Fe2Sb (P4/nmm) by SevenNet-l3i5 (machine-learned potential) → highest Γ-point phonon frequency of the simulation cell 250.6 1/cm
Mg2Si (Fm-3m), -2% biaxial strain in the (111) plane by N12 → energy difference ΔE with respect to the unstrained lattice 7.864 meV atom⁻¹, average of the two in-plane principal stresses (tension taken as positive) -3.174 GPa
Cs2Cd2F4BrCl (I4mm), on the lattice of Rb2Cd2F4BrCl by r²SCAN+D4 → static dielectric constant ε_0 5.1
Tl3Na2Br5 (C2/m) by GAM → cell volume per atom 36.1 Å3/atom
ZnKSb (P63/mmc) by DFT-PBEsol (remark: doubtful) → lattice contribution to the thermal conductivity normal to the c axis at room temperature 3.861 W/m·K
Ru3CuNi2Pt2 (Fmmm), +2% (001) biaxial strain by DFT-HSE06 → theoretical VBM–CBM gap 0.00 eV
Ir3Ti2Sr (P4/mmm), constrained to the LaTi2Ir3 lattice by DFT-PBEsol (remark: without LO-TO splitting) → highest phonon wavenumber at q = 0 (without LO–TO splitting) 329 1/cm
SnAl2ZnN4 (I-4) by DFT-PBEsol → bulk elastic modulus 175 GPa
Ge5SiN8 (R-3m) by DFT-PBEsol (remark: doubtful: two programs disagree under PBEsol) → formation energy from the elements -0.28 eV atom⁻¹
CdSnS2 (P63mc) by DFT-HSE06 → theoretical direct band gap 2.093 eV
V2Te (I4/mmm) by RPA@r²SCAN → formation energy from the elements 0.01 eV atom⁻¹
Zn2MgO3 (P63mc) by DFT-PBEsol (remark: without LO-TO splitting) → highest phonon wavenumber at q = 0 (without LO–TO splitting) 619 1/cm